CrAl2La3O9 [P-3m1, no. 164] by HSE06 => calculated band gap 3.97 eV
Al2Ga2Fe2Ba3O12 [P21, no. 4] by HSE06 => calculated band gap 4.74 eV
HfMoSb4 [Cm] by r2SCAN => calculated band gap 0.00 eV
Zr3CrSe8 [R-3m, no. 166] by HSE06 => calculated band gap 0.00 eV
CuAu-ordered copper aluminium diselenide [P-4m2, no. 115] by HSE06 => calculated band gap 2.14 eV [observed: CuAlSe2 (I-42d): band gap = 2.67 eV (direct)]
zinc-blende ZnS [F-43m, no. 216] by HSE06 => calculated band gap 3.38 eV [observed: band gap = 3.6 eV (β, 0 K)]
Sn2Zn2Mg2Sr [R-3m, no. 166] by r2SCAN => calculated band gap 0.00 eV
NiZrAs2 [P4/nmm, no. 129] by HSE06 => calculated band gap 0.00 eV
Al3GaZn3 [P63/m, no. 176] by r2SCAN => calculated band gap 0.00 eV
Gd2Mo3O12 (gadolinium molybdate) [Pba2, no. 32] by HSE06 => calculated band gap 5.10 eV
ZnNaAsS3 [P21/m, no. 11] by HSE06 => calculated band gap 2.00 eV
SnPd2RuSc4 [R-3m, no. 166] by r2SCAN => calculated band gap 0.00 eV
AgMoO3F [P21/m] by HSE06 => calculated band gap 3.14 eV
Ag5CeRa2S6 [C2/m, no. 12] by HSE06 => calculated band gap 2.37 eV
Sn3As2P [I4/mmm] by r2SCAN => calculated band gap 0.00 eV
SnZnF4 [C2/c, no. 15] by HSE06 => calculated band gap 4.34 eV